* amorphous InGaZnO₄ quenched at 270 K/ps, O atom (bonded to 3 In and 1 Ga; 3.91 Å from the defect) at interstitial H (charge +1; as a hydroxyl; nearest metals In at 2.6 Å, In at 2.7 Å, In at 2.8 Å, Ga at 2.8 Å and Zn at 2.9 Å): LAK on r²SCAN geometries (remark: such values missed their lab check; a learned potential made the glass; includes a lasting rearrangement of the glass) ¹⁷O QCC (C_Q) -1.74 MHz
* amorphous In-Ga-Zn-O (In:Ga:Zn = 10:1:1), O atom (bonded to 3 In at 2.06 to 2.18 Å) (the lower in coupling of 2 such), undefected host, quenched structure no. 1: LAK on r²SCAN geometries (remark: such values missed their lab check; a learned potential made the glass) ¹⁷O QCC (C_Q) -3.73 MHz
* amorphous In-Ga-Zn-O (In:Ga:Zn = 2:1:1), O atom (bonded to 1 In, 2 Ga and 1 Zn; 3.51 Å from the defect) at interstitial H (charge +1; as a hydroxyl; nearest metals In at 2.6 Å, In at 2.7 Å, In at 2.7 Å, Zn at 2.8 Å and Ga at 3.2 Å): HSE06 on r²SCAN geometries (remark: such values missed their lab check; a learned potential made the glass; the sign means little, as η is near 1) ¹⁷O QCC (C_Q) 2.75 MHz
* amorphous Ga₂O₃, O atom (bonded to 2 Ga; 3.01 Å from the defect) at an O vacancy holding one H (charge +1; as H on metal; the missing O was bonded to 4 Ga; nearest metals Ga at 1.8 Å, Ga at 2.1 Å, Ga at 2.2 Å, Ga at 2.3 Å and Ga at 3.4 Å): HSE06 on r²SCAN geometries (remark: such values missed their lab check; a learned potential made the glass) ¹⁷O QCC (C_Q) -5.83 MHz
* amorphous In-Ga-Zn-O (In:Ga:Zn = 5:1:3), O atom (bonded to 1 In and 3 Zn; 2.54 Å from the defect) at interstitial H (charge -1; as H on metal; nearest metals Zn at 1.7 Å, In at 1.7 Å, Zn at 2.5 Å, In at 3.1 Å and In at 3.3 Å): DFT (r2SCAN) (remark: such values missed their lab check; a learned potential made the glass; usually not the lowest form at this charge) ¹⁷O QCC (C_Q) 2.59 MHz, electric-field-gradient (EFG) asymmetry η 0.71
* amorphous In-Ga-O with In:Ga = 2:1, O atom (bonded to 4 In; 3.00 Å from the defect) at interstitial H (charge +1; as a hydroxyl; nearest metals In at 2.4 Å, In at 2.6 Å, In at 2.7 Å, In at 2.7 Å and Ga at 2.9 Å): LAK on r²SCAN geometries (remark: such values missed their lab check; a learned potential made the glass) ¹⁷O QCC (C_Q) 2.60 MHz
* amorphous In-Ga-Zn-O (In:Ga:Zn = 2:2:1), O atom (bonded to 2 Ga and 1 Zn at 1.83 to 1.94 Å), undefected host, quenched structure no. 2: DFT (r2SCAN) (remark: such values missed their lab check; a learned potential made the glass) ¹⁷O QCC (C_Q) 5.06 MHz, electric-field-gradient (EFG) asymmetry η 0.63
* amorphous In-Zn oxide (In:Zn = 1:5), O atom (bonded to 4 Zn at 1.92 to 2.06 Å) (the higher in coupling of 2 such), defect-free, quenched sample 1: r²SCAN with semicore states (remark: such values missed their lab check; a learned potential made the glass) ¹⁷O QCC (C_Q) 1.50 MHz